Calculated properties

| Formula | Space group | Case | Theory | Remark | Result |
|---|---|---|---|---|---|
| m-zirconium dioxide | - | Ga_Zr-V_O complex, charge 0, spin 1/2, on the O site with 3 Zr at a mean 2.09 Å, about C1 symmetry, nucleus: O with 1 Ga at 1.91 Å and 2 Zr at 2.04 to 2.16 Å, 4.04 Å from the atom with the most spin | r2SCAN on HSE06 geometries | this charge is never the stable one | C_Q(¹⁷O) -2.54 MHz; Voronoi atomic spin population ρ 0.032 electrons |
| Al7BN8 | Cm | Re_B, an ordered alloy, with the pure elements as reservoirs | HSE06 | a hybrid suits this metal reservoir poorly; not checked against measurements | ΔE_f(q = 0) with the Fermi energy at the VBM 3.79 eV; ΔE_f(q = -1) with the Fermi energy at the VBM 7.75 eV; ΔE_f(q = -2) with the Fermi energy at the VBM 12.25 eV |
| HfS2, P-3m1 phase, with 11.1% of Hf replaced by Re (1.7 × 10^21 cm^-3) | - | bulk layered crystal, periodic array of neutral dopants, at the undoped r2SCAN+rVV10 lattice, no spin-orbit coupling | TASK on r2SCAN+rVV10 geometries | not checked against measurements; one dopant per cell can't show mixed charge states | free carriers per dopant in the host bands 0.00 |
| pristine Ir(111) | - | C atom (bonded to 3 H and C) of intact adsorbed (1,5-cyclooctadiene)(ethylcyclopentadienyl)iridium, coverage 0.63 per nm² | r2SCAN ΔSCF on r2SCAN+rVV10 geometries | not checked against measurements; partly dissociated, with a bond stretched by over 18% | initial-state part of the C 1s shift (relative to C bonded to 3 H and C in gaseous Ir(EtCp)(cod), after adding the adsorbate-free surface's work function) 1.26 eV |
| AlN (aluminum nitride) | - | Li_Al-Sc_Al complex, charge -1, spin 1/2, about Cs symmetry, nucleus: N with 4 Al at 1.89 to 1.91 Å, 2.89 Å from the atom with the most spin, mean of 2 alike | r2SCAN on HSE06 geometries | in a test radical the isotropic part was over 25% off the all-electron value | ¹⁴N isotropic hyperfine coupling constant 4.34 MHz; ¹⁴N dipolar HFCC A_dip (A∥ = A_iso + 2A_dip) 2.45 MHz |
| non-crystalline In-Ga oxide of metal composition In:Ga = 2:1 | - | O atom (of a hydroxyl; neighbours In at 2.26 Å (which has 6 O), In at 2.32 Å (6 O); H at 0.973 Å; 0.97 Å from the defect) at interstitial H (charge +1; as a hydroxyl; nearest metals In at 2.5 Å, Ga at 2.6 Å, In at 2.6 Å, Ga at 2.8 Å and In at 2.8 Å) | r2SCAN with a full core hole | such values missed their lab check; a learned potential made the glass | O K-edge absorption onset shift relative to the same atom without the defect 1.54 eV; O K-edge absorption centroid shift relative to the same atom without the defect 0.84 eV |
| oxidation of the Si-Si bond in the silicon cluster model Si(OH)3-SiH2F by H2O2 in aqueous solution | - | 3 further explicit waters, etchant at 1 mol/L, multistep oxidation | PBE0-D3(BJ)/SMD//B3LYP-D4 | this method missed its lab check | Gibbs free energy of the reactant complex relative to the separated reactants at 25 °C 11.6 kJ/mol; ΔG(INT) vs. separated reactants (bond intact, 25 °C) 35.8 kJ/mol; Gibbs energy of the second transition state relative to the separated reactants (2 Si-O bonds form, Si-Si breaks, O-O breaks and H transfer, 25 °C) 57.2 kJ/mol; ΔG of the product complex vs. separated reactants (25 °C) -549.1 kJ/mol |
| chlorine incorporated in place of oxygen in an amorphous Ga-Zn-O network (Ga-to-Zn ratio of 5 to 1) | - | at an O site originally bonded to Ga at 1.81 Å, Ga at 1.92 Å, Zn at 2.02 Å, Fermi level at the conduction band minimum, against ½Cl2 and ½O2 | HISS | a learned potential made the glass; not checked against measurements; one site in one model | defect formation energy, q = +1 3.06 eV |
| aqueous cleavage of the Ge-O bond of GeH2(GeH3)-OH (a cluster model of germanium) by water | - | 3 further explicit waters, in pure water, associative path | LC-ωPBE-D3(BJ)/SMD//B3LYP-D4 | this method missed its lab check | Gibbs free energy of the reactant complex relative to the separated reactants at 25 °C 14.2 kJ/mol; relative Gibbs energy of the intermediate adduct (25 °C, separated reactants taken as zero) 101.3 kJ/mol; ΔG of the product complex vs. separated reactants (25 °C) 16.4 kJ/mol |
| non-crystalline In-Zn oxide of metal composition In:Zn = 5:1 | - | O atom (bonded to 3 In and 1 Zn; 2.65 Å from the defect) at an O vacancy holding two H (charge +2; as one H on metal and a hydroxyl; the missing O was bonded to 2 In and 1 Zn; nearest metals Zn at 1.9 Å, In at 2.3 Å, In at 2.5 Å, Zn at 2.7 Å and In at 3.4 Å) | LAK on r2SCAN geometries | such values missed their lab check; a learned potential made the glass | ¹⁷O NMR quadrupolar coupling parameter C_Q 2.08 MHz |
| TiAl (titanium aluminide) | P4/mmm | Br_i, most stable site, Br next to 2 Al and 4 Ti, host Al displaced off the lattice sites | r²SCAN | run without spin, though r2SCAN would give the crystal moments | nearest Br–Al separation 2.26 angstrom; nearest Br–Ti separation 2.41 angstrom; d(Br–V_Al) with the vacancy at the nearest ideal Al site 1.21 angstrom |
| V_O+H near the SiO2/relaxed Si0.5Ge0.5(001) interface | - | 0.0 Å into the amorphous SiO2 from interface 1 | r²SCAN | one site in one model; a metastable level in HSE06; the same calculation in HSE06 missed its lab check | Fermi level position above the Si0.5Ge0.5 VBM where the stable charge state changes between +1 and 0 0.36 eV |
| Ru (ruthenium) | P63/mmc | ordered alloy with palladium at a site fraction x = 1/16 on the ruthenium sublattice, neutral Ru15Pd cell of symmetry P-6m2, in tension along [0001], other stresses relaxed | r²SCAN | run without spin, though a magnetic state lies lower at the highest stress | strain energy at 1% tensile strain 2.3 meV atom⁻¹; strain energy at 2.5% tensile strain 13.9 meV atom⁻¹; strain energy at 5% tensile strain 52.9 meV atom⁻¹; strain energy at 7.5% tensile strain 111.9 meV atom⁻¹; strain energy at 8.8% tensile strain 146.5 meV atom⁻¹; strain energy at 10% tensile strain 182.7 meV atom⁻¹ |
| Br-adsorbed Nb(110) (θ = 9.8 Br/nm², initially adsorbate-free surface) | - | 0.92 nm² cell | r2SCAN+rVV10 | from a provisional projection | mean ICOHP per Br-Nb bond, added Br with 3 Nb neighbors -2.16 eV; mean ICOBI per Br–Nb bond, added Br with 3 Nb neighbours 0.34 |
| polar orthorhombic (Pca21) Hf0.5Zr0.5O2 with Y on 6.25% of the cation sites and Cl on 3.12% of the anion sites | - | stress-free, one quasi-random Hf15Zr15Y2O62Cl2 cell | r2SCAN+rVV10 | - | volume per cation site 34.41 Å³; mean polar off-site displacement of the anion sublattice from fluorite 0.301 angstrom |
| Si-N bond breaking by acid hydrolysis (H3O⁺, aqueous) in the SiF3-NHBH2 cluster model of SiBN | - | 3 further explicit waters, etchant at 1 mol/L, associative path | ωB97M-V/SMD//B3LYP-D4 | this method missed its lab check; probably too high, as the hydronium must stay beside the bond | relative Gibbs energy of intermediate 3 (adduct, 25 °C, separated reactants = 0) 41.7 kJ/mol; G_TS4 − ΣG(isolated reactants) at 25 °C (cleavage of the Si–N bond and transfer of H) 77.4 kJ/mol; ΔG of the product complex vs. separated reactants (25 °C) 4.0 kJ/mol |
| the gas-phase oxidative addition Rh(EtCp) + H2O → RhH(EtCp)(OH) | - | - | ωB97M-V//ωB97X-D3(BJ) | this method missed its lab check on activation energies | 298 K activation enthalpy for the singlet channel measured from the separated-reactant asymptote 32.4 kJ/mol |
| Nb3Al | Pm-3n | free-standing 1.09 nm thick (111) film, 15 atomic layers, both faces Al-terminated, 300 K, current along [1-21] | r²SCAN | not checked against measurements | ballistic conductance per unit width 3.14 G₀/nm; area-specific ballistic conductance G_bal/A 0.223 ×10¹⁵ S/m²; ratio of ballistic conductance per cross-sectional area to that of the bulk 0.220; conductivity ratio σ/σ_bulk assuming equal, constant relaxation times 0.109 |
| B diffusion along the Σ19 (116)[1-10] symmetric tilt grain boundary in bcc Mo | - | - | PBEsol | the same calculation in r2SCAN missed its lab check | segregation energy referenced to the solute's lowest-energy site in bulk Mo (negative values favor segregation) -3.40 eV |
| the gas-phase protolysis GaF3 + PH3 → Ga(PH2)F2 + HF | - | - | CCSD(T)//ωB97X-D3(BJ) | the same calculation in ωB97M-V missed its lab check on activation energies; its basis overbinds saddles with such heavy atoms, so the barrier is probably too low | 298 K activation enthalpy for the singlet channel measured from the separated-reactant asymptote 41.4 kJ/mol |
| reaction (MeCp)* → cyclo[C(CH2)CHCHCHCH]* + H* on Si-terminated HfSi(210) (axes b < c < a) | - | - | RPBE//rev-vdW-DF2 | not checked against measurements | reaction energy relative to isolated adsorbed species, without coadsorbate interactions 0.50 eV |
| reaction Cu(hfac)(cod)* → Cu(cyclo[CCH2CH2CHCHCH2CH2CH])(hfac)* + H* on Al-terminated θ-CuAl2(001) precovered with 13.7 H per nm² | - | 1.83 nm² cell, cod: 1,5-cyclooctadiene, hfac: hexafluoroacetylacetonate | optB88-vdW//rev-vdW-DF2 | the same calculation in rev-vdW-DF2 missed its lab check on clean surfaces' barriers; the barrier may be too high, as the path starts above the reactants' lowest state; the surface itself rearranges; the layer rearranges into a higher form than its reference, and a lower one may exist; may include a further rebuilding of the surface; a lower path, on which other bonds change too, may exist; any barrier to entering the layer is left out | TS energy vs. gas-phase reactant -0.74 eV |
| hexagonal lanthana | P-3m1 | Pd_i, in the growth that favours it most, with chemical potentials relative to the elements of 0 eV for Pd | r2SCAN with HSE06 band edges | a lower state may be missing; not checked against measurements | ΔE_f(q = -1) with the Fermi energy at the VBM 7.86 eV; ΔE_f(q = -2) with the Fermi energy at the VBM 11.74 eV |
| complex of added F and an N dangling bond (back bonds to two Ga and one Al) in the vicinity of the Al2O3–Al0.25Ga0.75N(0001) interface | - | 1.3 Å into the Al0.25Ga0.75N from interface 2, the N face, (000-1), of Al0.25Ga0.75N against Al2O3 | r²SCAN | one site in one model; the site was built around H, so may be tight; a lower structure may be missing; not checked against measurements | binding energy of F relative to an interstitial F 5.1 Å into the Al0.25Ga0.75N, E_F at the VBM of Al0.25Ga0.75N (positive = bound) 2.83 eV |